Calculated properties

crystal & system & method & remark & result \\
\hline
B-Gd codoped zincblende AlN with 16.7% and 16.7% of the cations replaced, respectively & stress-free, one quasi-random Al32B8Gd8N48 cell & GGA-PBEsol & not checked against measurements & cell length a 4.433 Å \\
zinc and germanium co-doped GaN, rocksalt phase, at 4.17% and 4.17% of the cation sites, respectively & stress-free, one quasi-random Ga44Zn2Ge2N48 cell & GGA-PBEsol & not checked against measurements & cell length a 4.223 Å \\
Zn$_{0.67}$Mg$_{0.33}$O:Ca (4.17 cat%), layered hexagonal structure with the layers fixed flat & stress-free, one quasi-random Zn30Mg16Ca2O48 cell & GGA-PBEsol & not checked against measurements & cell length a 3.466 Å; unit-cell parameter c 4.376 Å \\
Mg-Ge codoped zincblende GaN with 16.7% and 16.7% of the cations replaced, respectively & stress-free, one quasi-random Ga32Mg8Ge8N48 cell & r2SCAN+rVV10 & not checked against measurements & cell length a 4.509 Å \\
beryllium and germanium co-doped AlN, rocksalt phase, at 8.33% and 8.33% of the cation sites, respectively & stress-free, one quasi-random Al40Be4Ge4N48 cell & GGA-PBEsol & not checked against measurements & cell length a 4.044 Å \\
layered hexagonal (held flat) AlN with B on 4.17% of the cation sites and Lu on 4.17% of the cation sites & stress-free, one quasi-random Al44B2Lu2N48 cell & r²SCAN & not checked against measurements & cell length a 3.279 Å; unit-cell parameter c 4.244 Å \\
anatase TiO$_{2}$:Ga (2 Ga replacing Ti, 1 O vacancy, 24-formula-unit cell) & lowest arrangement found, stress-free, space group Pm, the ideal anatase cell's axes a ≤ b & r2SCAN+rVV10 & not checked against measurements & a-axis length 3.748 Å; b 3.795 Å; c-axis length 9.639 Å; cell volume per formula unit 34.28 Å^3; maximum deviation of the cell angles from 90° 0.2 degrees \\
o-ZrO$_{2}$ (Pca2_1) anion-codoped with N (1.56% of the anion sites) and H (1.56% of the anion sites) & stress-free, Zr32O62NH cell & r2SCAN+rVV10 & not checked against measurements & cell length a 5.267 Å; lattice parameter b 5.061 Å; unit-cell parameter c 5.090 Å \\
GaN:Gd (33.3 cat%), layered hexagonal structure with the layers fixed flat & clamped to the wurtzite phase's (0001) plane at -2% biaxial strain, one quasi-random Ga32Gd16N48 cell & r2SCAN+rVV10 & not checked against measurements & cell length a 3.336 Å; unit-cell parameter c 5.824 Å \\
ZrO$_{2}$ in the polar orthorhombic Pca2_1 structure with Sr replacing 3.12% of the cations and O vacancies on 1.56% (compensating) and 1.56% (uncompensated) of the O sites & stress-free, one quasi-random Zr31SrO62 cell & r2SCAN+rVV10 & not checked against measurements & cell length a 5.277 Å; lattice parameter b 5.062 Å; unit-cell parameter c 5.100 Å \\
arsenic-substituted Al$_{0.67}$Sc$_{0.33}$N in the layered hexagonal structure held planar, with 4.17% of anion sites occupied by As & stress-free, one quasi-random Al32Sc16N46As2 cell & r²SCAN & not checked against measurements & cell length a 3.488 Å; unit-cell parameter c 4.294 Å \\
zinc-doped ZrO$_{2}$ in the polar Pca2_1 phase, Zn on 3.12% of cation sites with compensating V_O on 1.56% of O sites & (001) film at +2% biaxial strain, one quasi-random Zr31ZnO63 cell & DFT-LDA & not checked against measurements & cell length a 5.310 Å; lattice parameter b 5.114 Å; unit-cell parameter c 4.978 Å \\
beryllium and zirconium co-doped AlN, rocksalt phase, at 25% and 25% of the cation sites, respectively & stress-free, one quasi-random Al24Be12Zr12N48 cell & r²SCAN & not checked against measurements & cell length a 4.250 Å \\
rock salt AlN with C on 4.17% of the anion sites and O on 4.17% of the anion sites & stress-free, Al48C2N44O2 cell & r²SCAN & not checked against measurements & cell length a 4.049 Å \\
Y-alloyed layered hexagonal AlN (buckling fixed at zero) with an overall Y cation fraction of 25% and doped and undoped layers alternating along the c axis & stress-free, Al36Y12N48 cell & r²SCAN & not checked against measurements & cell length a 3.581 Å; unit-cell parameter c 4.268 Å \\
lithium and indium co-doped ZnO, rocksalt phase, at 25% and 25% of the cation sites, respectively & stress-free, one quasi-random Zn24Li12In12O48 cell & r²SCAN & not checked against measurements & cell length a 4.348 Å \\
layered hexagonal (held flat) AlN with Be on 12.5% of the cation sites and Ge on 12.5% of the cation sites & stress-free, one quasi-random Al36Be6Ge6N48 cell & r2SCAN+rVV10 & not checked against measurements & cell length a 3.236 Å; unit-cell parameter c 4.243 Å \\
In-Lu codoped zincblende AlN with 4.17% and 4.17% of the cations replaced, respectively & stress-free, one quasi-random Al44In2Lu2N48 cell & GGA-PBEsol & not checked against measurements & cell length a 4.430 Å \\
layered hexagonal GaN alloyed with Zn and Ti (16.7% and 16.7% of the cation sublattice, respectively), flat layers imposed & clamped to the wurtzite phase's (0001) plane at 0% biaxial strain, one quasi-random Ga32Zn8Ti8N48 cell & r2SCAN+rVV10 & not checked against measurements & cell length a 3.209 Å; unit-cell parameter c 4.910 Å \\
AlN:Zr with compensating cation vacancies, layered hexagonal with the layers fixed flat, cation-site fractions 6.25% Zr and 2.08% vacant & clamped to the wurtzite phase's (0001) plane at -3% biaxial strain, one quasi-random Al44Zr3N48 cell & GGA-PBEsol & not checked against measurements & cell length a 3.063 Å; unit-cell parameter c 4.633 Å \\
layered hexagonal AlN alloyed with Mg and Zr (16.7% and 16.7% of the cation sublattice, respectively), flat layers imposed & clamped to the wurtzite phase's (0001) plane at -1% biaxial strain, one quasi-random Al32Mg8Zr8N48 cell & r2SCAN+rVV10 & not checked against measurements & cell length a 3.211 Å; unit-cell parameter c 4.599 Å \\
SrZrO$_{3}$ (perovskite, 8 f.u.) with Er-for-Zr substitution (×2) and O vacancy (×1) & lowest arrangement found, stress-free, space group Pm, pseudocubic axes a ≤ b ≤ c & GGA-PBEsol & not checked against measurements & a-axis length 4.098 Å; b 4.122 Å; c-axis length 4.129 Å; cell volume per formula unit 69.74 Å^3; average cation–anion–cation bond angle between linked octahedra 153.5 degrees; maximum deviation of the cell angles from 90° 0.7 degrees \\
Be-Hf codoped zincblende GaN with 25% and 25% of the cations replaced, respectively & stress-free, one quasi-random Ga24Be12Hf12N48 cell & r2SCAN+rVV10 & not checked against measurements & cell length a 4.485 Å \\
zinc-blende phase of AlN in which calcium substitutes for 2.08% of the cations and oxygen for 2.08% of the anions & stress-free, one quasi-random Al47CaN47O cell & DFT-LDA & not checked against measurements & cell length a 4.357 Å \\